AuInTe4 in C2/m by PET-OMat-S (machine-learned potential) → K_0 21 GPa
Zr3IrNi2Zn3 in P-62m by PBEsol → K_0 154 GPa
AsTaO4 in Cm by PBEsol → calculated smallest direct gap 2.731 eV
tungsten digermanide in I4/mmm, +2% biaxial strain in the (001) plane, other dimensions held by WC+SOC → calculated band gap 0.00 eV
ordered Sn0.2Si0.3Ge0.5 in R3m, +0.75% shear strain between [0001] and [1-100] by PET-OMAD-S (machine-learned potential) (remark: without LO-TO splitting) → ω_max(Γ) 378 cm^-1
BeMgCd2Te2Se2 in Cmm2 by PBEsol → E_f -0.58 eV atom⁻¹
ordered InP0.2As0.4Sb0.4 in Imm2, +1.2% shear strain between [100] and [001] by r2SCAN (remark: without LO-TO splitting) → ω_max(Γ) 307 cm^-1
SrInAlTeSe3 in Aem2 by PET-MAD-S 1.6 (machine-learned potential) → G_VRH 16.10 GPa, Hill-averaged Young's modulus 40.71 GPa, highest zone-center phonon frequency of the computed cell 375.2 cm^-1, E_mix (ref. SrInAlTe4 and SrInAlSe4, both P4/nbm) 15.23 meV/atom, isotropic Poisson ratio (VRH) 0.264, longitudinal sound speed in the polycrystalline material 3.304 km/s
H2InBr5 in P1 by PBEsol+D3(BJ) → E_f -0.85 eV atom⁻¹
magnetite (Fe3O4) in Fd-3m, +1.5% uniaxial strain along [001] by PBEsol (remark: doubtful) → strain energy 0.599 meV/atom, σ (uniaxial, tension positive) 1.476 GPa
BaFe2PAs in I4mm, +1.5% uniaxial strain along [100], other dimensions held by PBEsol → lowest q = 0 optical phonon frequency ν_opt (minus sign if imaginary) 97.45 cm^-1
SrCa2Al2As4 in C2/m by r2SCAN → atomic volume 26.5 A^3/atom